Calculated properties

TaAu5 in P2/m
functional: GGA-PBEsol
density of states within about 0.4 eV of the Fermi level: 0.647 states/eV per atom
highest zone-centre vibration of the computed cell: 157.3 cm⁻¹

CoRh2Ni3Zn6 in Immm
functional: r²SCAN
density of states within about 0.4 eV of the Fermi level: 0.488 states/eV per atom
highest zone-centre vibration of the computed cell: 269.1 cm⁻¹
energy of mixing from RhNiZn2 and CoNiZn2 in the Fm-3m structure: 4.577 meV/atom